orthorhombic Pca2₁ Hf0.5Zr0.5O2, (001) film at +1% biaxial strain, one quasi-random Hf16Zr16O64 cell, single domain, axis 1 the long one and 3 along the polarization as counted from fluorite
functional: PBEsol
remark: not checked against measurements
piezoelectric constant e33: -1.75 C/m²
piezoelectric constant e31: -2.08 C/m²
piezoelectric constant e32: -1.69 C/m²
piezoelectric constant e15: -0.38 C/m²
piezoelectric constant e24: 0.65 C/m²

wurtzite AlN co-doped with Zn (16.7% of cation sites) and Hf (16.7% of cation sites), (0001) film at +2% biaxial strain, one quasi-random Al32Zn8Hf8N48 cell, single domain
functional: LDA
remark: not checked against measurements
piezoelectric constant e33: 3.00 C/m²
piezoelectric constant e31: -0.63 C/m²
piezoelectric constant e15: -0.21 C/m²
piezoelectric constant e31,f of a clamped film: -2.46 C/m²